{"compound": "In-Ga-Zn oxide (amorphous, 5:1:3 metal atomic ratio)", "system": "In atom (neighbours O at 2.06, 2.09, 2.12, 2.19 and 2.32 Å; nearest metal In at 3.06 Å; 2.27 Å from the defect) at an O vacancy (charge +2; the missing O was bonded to 3 In; nearest metals In at 2.3 Å, In at 2.6 Å, In at 2.6 Å, Zn at 2.9 Å and In at 2.9 Å)", "method": "HSE06 on r²SCAN geometries", "remark": "such values missed their lab check, which had only other elements; a learned potential made the glass", "indium-115 quadrupolar coupling C_Q [MHz]": -233, "asymmetry parameter of the nuclear quadrupole interaction": 0.46}
{"compound": "SiOCH model surface of methylated a-SiO2 (2.8 Si-CH3/nm², 1.4 OH/nm²)", "system": "reaction O-[C3H9Si]* + Ta(NtBu)(NMe2)3 → O-Ta(NtBu)(NMe2)2* + [C3H9Si]NMe2 (Ta(NtBu)(NMe2)3 = (tert-butylimido)tris(dimethylamido)tantalum) at a full inhibitor layer of (dimethylamino)trimethylsilane (bound by SiMe3(NMe2) + H* → SiC3H9* + C2H7N; 0.7 per nm²), surface cell area 1.45 nm², p = 10 Pa", "method": "transition-state theory on r²SCAN+rVV10", "remark": "not checked against measurements; from a constrained structure, not a true saddle; one patch of a glass that a learned potential made; the slab may have a lower form; with estimated vibrations", "log10 of the forward prefactor in s⁻¹ at 250 °C, with the adsorbed state as the initial state": 12.6, "base-10 logarithm of the unimolecular rate constant from the adsorbed state in s⁻¹ at 250 °C": -3.9}
{"compound": "baddeleyite-type TiO2 with 6 Zr for Ti in 8 formula units", "system": "space group P1, single quasi-random configuration, relaxed stress-free cell", "method": "r²SCAN+rVV10", "remark": "not checked against measurements; the baddeleyite-type cell's phonons weren't tested", "smallest lattice constant [Å]": 5.052, "intermediate lattice parameter [Å]": 5.153, "maximum lattice parameter [Å]": 5.228, "volume per formula unit [Å^3]": 33.58, "maximum displacement from an ideal lattice site [Å]": 0.17}
{"compound": "a-InGaZnO4 obtained at a quenching rate of 270 K ps⁻¹", "system": "24 In atoms, defect-free, melt-quenched sample 6", "method": "LAK on r²SCAN geometries", "remark": "such values missed their lab check, which had only other elements; a learned potential made the glass", "mean absolute C_Q(¹¹⁵In) (all sites) [MHz]": 224, "mean absolute ¹¹⁵In quadrupolar coupling constant C_Q over the 10 sites coordinated by 5 O atoms [MHz]": 259, "mean absolute ¹¹⁵In quadrupolar coupling constant C_Q over the 13 sites coordinated by 6 O atoms [MHz]": 198}
{"compound": "m-hafnium oxide", "system": "Au interstitial, net spin moment: 0 μB for charge +3, 1 μB for charge +2", "method": "HSE06 hybrid DFT", "remark": "one charge is never the lowest (negative U); such energies were too low in their lab check", "vertical photoluminescence energy for electron capture at charge +3 [eV]": 2.13, "vertical optical transition energy for electron ionization at q = +2 [eV]": 4.85}
{"compound": "gas-phase ion-pair formation e⁻ + SiHMeCl2 → SiHMeCl⁺ + Cl⁻ + e⁻", "method": "CCSD(T)//ωB97X-D3(BJ)", "remark": "not checked against measurements", "thermochemical threshold Eth(0 K) [eV]": 8.55}
{"compound": "the reaction CCHCHCHC(C)CHC* → CCHC(C)CHCHCC* + H* on Ru(0001) precovered with 2.0 CN per nm²", "system": "1.02 nm² cell", "method": "r²SCAN+rVV10//rev-vdW-DF2", "remark": "not checked against measurements", "ΔrE for separately adsorbed species [eV]": 0.41}
{"compound": "gas-phase ligand exchange WH2Cp2 + Al(CH3)2Cl → WHCp2Cl + AlH(CH3)2", "method": "ωB97M-V//ωB97X-D3(BJ)", "remark": "not checked against measurements; the saddle lies below the separated products", "298 K activation enthalpy for the singlet channel measured from the separated-reactant asymptote [kJ mol⁻¹]": 100.8}
{"compound": "fluorinated monoclinic ZrO2(-111), with 18.0 F per nm²", "system": "etch step *ZrF5 + HF(g) → *ZrF5-F + H (on 1 O) (HF splitting its H-F bond), periodic slab with a lateral area of 1.33 nm²", "method": "rev-vdW-DF2//r²SCAN+rVV10", "remark": "not checked against measurements; a lower path may exist; a surface atom is also pulled from its site; the surface is metastable, as it has a lower form", "ΔE‡ relative to the adsorbed reactants [eV]": 1.46, "ΔE‡ measured from the separated reactants [eV]": 0.85, "reverse barrier [eV]": 0.33}
{"compound": "formation of [Zn(C2H2N3)(H2O)5]⁺ from [Zn(H2O)6]²⁺ and C2H2N3⁻ with release of H2O in aqueous solution", "system": "ligand, in any protonation state: 1,2,4-triazole", "method": "ωB97M-V/C-PCM//B3LYP-D4 with no outer waters", "remark": "the same calculation in ωB97M-V/SMD missed its lab check", "lg K for complex formation at 25 °C": 11.2}
{"compound": "gas-phase reaction AuMe(C2Me2) → AuMe + butyne", "system": "C2Me2: 2-butyne, butyne: 2-butyne", "method": "a collision-limit estimate on ωB97M-V//PBE0-D3(BJ)", "remark": "not checked against measurements", "upper-limit estimate of log10(k∞ / s⁻¹) at T = 200 °C": 3.8, "upper-limit estimate of log10(k∞ / s⁻¹) at T = 300 °C": 6.1, "upper-limit estimate of log10(k∞ / s⁻¹) at T = 400 °C": 7.6}
{"compound": "Cu", "space_group": "Fm-3m", "system": "in compression along [100], other stresses relaxed", "method": "r2SCAN meta-GGA", "E_strain at 8% compressive strain [meV atom⁻¹]": 14.1, "E_strain at 8.3% compressive strain [meV atom⁻¹]": 15.0, "E_strain at 8.6% compressive strain [meV atom⁻¹]": 15.9, "E_strain at 10% compressive strain [meV atom⁻¹]": 19.7, "E_strain at 12% compressive strain [meV atom⁻¹]": 25.1}
{"compound": "diamond cubic silicon", "space_group": "No. 227", "system": "substitutional Ag atom, in the q = +1 charge state", "method": "PBEsol (partly with r²SCAN force constants) + T-matrix", "remark": "not checked against measurements; rough, as its electronic state depends on the k-points; the force constants are rough; sensitive to a small gap between the defect's levels", "resonance frequency for phonon scattering [THz]": 1.4}
{"compound": "titanium nitride", "space_group": "No. 225", "system": "[111] tensile test at a constant confining pressure of 4 GPa, other stresses relaxed, stress and strain measured from the hydrostatically compressed state", "method": "r2SCAN meta-GGA", "remark": "past the first instability in r2SCAN", "smallest Christoffel matrix eigenvalue ρv² over all directions at 17.5% tensile strain [GPa]": 37.0, "smallest Christoffel matrix eigenvalue ρv² over all directions at 20% tensile strain [GPa]": 6.9, "smallest Christoffel matrix eigenvalue ρv² over all directions at 22.5% tensile strain [GPa]": -24.3, "smallest Christoffel matrix eigenvalue ρv² over all directions at 25% tensile strain [GPa]": -53.7, "smallest Christoffel matrix eigenvalue ρv² over all directions at 37.5% tensile strain [GPa]": -148.4}
{"compound": "the gas-phase dissociative ionization e⁻ + n-C3F7OCH3 → C2F5 + CH3OCF2⁺ + 2 e⁻", "system": "parent molecule: heptafluoropropyl methyl ether", "method": "PBE0-D3(BJ)//ωB97X-D3(BJ)", "thermochemical threshold Eth(0 K) [eV]": 10.90}
{"compound": "Re on W's site beside a vacancy of Se in free-standing monolayer 2H-WSe2", "method": "r²SCAN+rVV10", "remark": "not checked against measurements", "formation energy when neutral (from hcp Re, bcc W and solid Se) [eV]": 3.71}